First-principles data

- Sr₁₆Co₇InNb₈O₄₈ (Fm-3m): r2SCAN+U, without spin-orbit coupling, at 300 K density-of-states mass of the electrons 2.81 mₑ, density-of-states mass of the holes 13.56 mₑ
- AgCuGa2O4 (P-6m2): r2SCAN density-of-states mass of the electrons 0.49 mₑ, density-of-states mass of the holes 10.18 mₑ, electrons' least distance to the next band, among the states near their edge 1.65 eV, electron mass in the lightest direction 0.37 mₑ, electron mass in the heaviest direction 0.58 mₑ, distance from the electrons' edge to the other spin's 0.00 eV
- MgGa₂SiN₄ (Pmn2₁): r2SCAN density-of-states mass of the electrons 0.27 mₑ, density-of-states mass of the holes 1.25 mₑ, electrons' least distance to the next band, among the states near their edge 1.98 eV, electron mass in the lightest direction 0.26 mₑ, electron mass in the heaviest direction 0.29 mₑ, distance from the electrons' edge to the other spin's 0.00 eV
- LiZnBO₃ (Cc): r2SCAN density-of-states mass of the electrons 0.54 mₑ, density-of-states mass of the holes 6.75 mₑ, electrons' least distance to the next band, among the states near their edge 2.91 eV, electron mass in the lightest direction 0.49 mₑ, electron mass in the heaviest direction 0.59 mₑ, distance from the electrons' edge to the other spin's 0.00 eV
- LiGaMo₂O₈ (P-1): r2SCAN+rVV10 density-of-states mass of the electrons 7.53 mₑ, density-of-states mass of the holes 10.60 mₑ, electrons' least distance to the next band, among the states near their edge 0.20 eV, electron mass in the lightest direction 2.77 mₑ, electron mass in the heaviest direction 18.23 mₑ, distance from the electrons' edge to the other spin's 0.00 eV
- CaCdSe₂ (P-4m2): r2SCAN+rVV10, without spin-orbit coupling, at 300 K density-of-states mass of the electrons 0.22 mₑ, density-of-states mass of the holes 5.36 mₑ
- wolframite-type ScNbO₄: r2SCAN+rVV10 density-of-states mass of the electrons 2.28 mₑ, density-of-states mass of the holes 5.65 mₑ, electrons' least distance to the next band, among the states near their edge 0.09 eV, electron mass in the lightest direction 1.89 mₑ, electron mass in the heaviest direction 2.81 mₑ, distance from the electrons' edge to the other spin's 0.00 eV
- Sm₄O₄Se₃ (Amm2): r2SCAN+rVV10 density-of-states mass of the electrons 0.73 mₑ, density-of-states mass of the holes 1.46 mₑ, electrons' least distance to the next band, among the states near their edge 1.36 eV, electron mass in the lightest direction 0.08 mₑ, electron mass in the heaviest direction 3.99 mₑ, distance from the electrons' edge to the other spin's 0.00 eV
- SrCeN2 (R-3m): r2SCAN+rVV10, without spin-orbit coupling, at 300 K density-of-states mass of the electrons 9.88 mₑ, density-of-states mass of the holes 3.38 mₑ
- SrCaTbBiO₆ (P2₁): r2SCAN+rVV10 density-of-states mass of the electrons 0.68 mₑ, density-of-states mass of the holes 13.44 mₑ, electrons' least distance to the next band, among the states near their edge 0.18 eV, electron mass in the lightest direction 0.61 mₑ, electron mass in the heaviest direction 0.82 mₑ, distance from the electrons' edge to the other spin's 0.00 eV
- zincblende MgS: r2SCAN+rVV10 density-of-states mass of the electrons 0.30 mₑ, density-of-states mass of the holes 6.18 mₑ, electrons' least distance to the next band, among the states near their edge 4.29 eV, electron mass in the lightest direction 0.29 mₑ, electron mass in the heaviest direction 0.29 mₑ, distance from the electrons' edge to the other spin's 0.00 eV
- BiAuMo₂O₈ (C2/m): r2SCAN+rVV10 density-of-states mass of the electrons 4.56 mₑ, density-of-states mass of the holes 3.44 mₑ, electrons' least distance to the next band, among the states near their edge 0.00 eV, electron mass in the lightest direction 1.58 mₑ, electron mass in the heaviest direction 4.90 mₑ, distance from the electrons' edge to the other spin's 0.00 eV
- Ag₂₄OS₇F₈ (R3): r2SCAN, without spin-orbit coupling, at 300 K density-of-states mass of the electrons 0.38 mₑ, density-of-states mass of the holes 3.90 mₑ
- Mg₂SnGeN₄ (Pmn2₁): a calculation of effective masses (r2SCAN on HSE06's structure, without spin-orbit coupling) density-of-states mass of the electrons 0.21 mₑ, density-of-states mass of the holes 4.24 mₑ, mean hole mass 1.78 mₑ, electrons' least distance to the next band, among the states near their edge 1.90 eV, electron mass in the lightest direction 0.18 mₑ, electron mass in the heaviest direction 0.24 mₑ
- Cd2ZnSe3 (Cc): r2SCAN+rVV10, without spin-orbit coupling, at 300 K density-of-states mass of the electrons 0.11 mₑ, density-of-states mass of the holes 1.65 mₑ
- Tl₂TeS₄ (C2/m): r2SCAN+rVV10, without spin-orbit coupling, at 300 K density-of-states mass of the electrons 0.64 mₑ, density-of-states mass of the holes 1.48 mₑ
- Ag₂SiF₆ (C2/m): r2SCAN+rVV10 density-of-states mass of the electrons 0.54 mₑ, density-of-states mass of the holes 10.88 mₑ, electrons' least distance to the next band, among the states near their edge 3.76 eV, electron mass in the lightest direction 0.49 mₑ, electron mass in the heaviest direction 0.60 mₑ, distance from the electrons' edge to the other spin's 0.00 eV
- NaCu2NbS4 (Ama2): r2SCAN density-of-states mass of the electrons 3.36 mₑ, density-of-states mass of the holes 3.37 mₑ, electrons' least distance to the next band, among the states near their edge 0.00 eV, electron mass in the lightest direction 0.94 mₑ, electron mass in the heaviest direction 48.35 mₑ, distance from the electrons' edge to the other spin's 0.00 eV
- 2H-BaNiO3 (P63/mmc): r2SCAN+U+rVV10, without spin-orbit coupling, at 300 K density-of-states mass of the electrons 6.52 mₑ, density-of-states mass of the holes 7.86 mₑ
- KSn(SO4)F (P-1): r2SCAN+rVV10 density-of-states mass of the electrons 1.71 mₑ, density-of-states mass of the holes 1.47 mₑ, electrons' least distance to the next band, among the states near their edge 0.13 eV, electron mass in the lightest direction 0.90 mₑ, electron mass in the heaviest direction 1.87 mₑ, distance from the electrons' edge to the other spin's 0.00 eV
- BaSnS3 (Pnma): r2SCAN+rVV10, without spin-orbit coupling, at 300 K density-of-states mass of the electrons 1.56 mₑ, density-of-states mass of the holes 2.77 mₑ
- BaCu2GeS4 (P3121): r2SCAN density-of-states mass of the electrons 0.29 mₑ, density-of-states mass of the holes 1.52 mₑ, electrons' least distance to the next band, among the states near their edge 0.51 eV, electron mass in the lightest direction 0.30 mₑ, electron mass in the heaviest direction 0.31 mₑ, distance from the electrons' edge to the other spin's 0.00 eV
- AlAsO4 (I-4): r2SCAN+rVV10 density-of-states mass of the electrons 0.54 mₑ, density-of-states mass of the holes 24.77 mₑ, electrons' least distance to the next band, among the states near their edge 3.78 eV, electron mass in the lightest direction 0.52 mₑ, electron mass in the heaviest direction 0.56 mₑ, distance from the electrons' edge to the other spin's 0.00 eV
- RbLaSiS₄ (Pnma): r2SCAN density-of-states mass of the electrons 3.48 mₑ, density-of-states mass of the holes 3.06 mₑ, electrons' least distance to the next band, among the states near their edge 0.00 eV, electron mass in the lightest direction 1.10 mₑ, distance from the electrons' edge to the other spin's 0.00 eV, electrons' distance to the next band at their edge 0.00 eV